Computed values

optPBE-vdW gives the (10-11) facet of Pt₂B (P6₃/mmc) (9.8 Å film) an electron work function of 5.26 eV.
DFT-PBEsol gives a (10-10) slab of Mn₃Sn (about 9 Å thick, with Pb for the outermost Sn) (remark: doubtful) an electron work function of 4.27 eV.
HISS predicts that the (110) facet of NbRuCu (I4mm) (9.1 Å film) has an electron work function of 4.59 eV.
optB86b-vdW+U+SOC predicts that the (100) facet of PrAgSb₂ (P4/nmm) (4.3 Å film) has an electron work function of 4.13 eV.
optB88-vdW gives the (100) surface of TaMo3 (C2/m) (7.9 Å film) an electron work function of 3.81 eV.
DFT-r2SCAN gives the (101) facet of TiW₂ (I4/mmm) (11.9 Å film) an electron work function of 4.02 eV.
DFT-r2SCAN predicts that the (10-10) facet of TiNiGa (P-62m) (17.4 Å film) has an electron work function of 4.24 eV.
DFT-HSE06 predicts that the (100) facet of SrRhCoSi₂ (I-4m2) (8.0 Å film) has an electron work function of 3.84 eV.
r2SCAN+rVV10 gives the (110) facet of Sc₄FeGa₃ (P4/mmm) (9.1 Å film) an electron work function of 3.86 eV.
DFT-PBEsol predicts that the (100) surface of RuNi4Al5 (C2/m) (5.9 Å film) has an electron work function of 4.40 eV.
DFT-PBEsol predicts that the (001) facet of TaNb₂W₈ (C2/m) (6.9 Å film) has an electron work function of 3.95 eV.
DFT-HSE06 predicts that a (0001) film of TaRu3 (about 9 Å thick, with Rh for the outermost Ru) has an electron work function of 4.13 eV.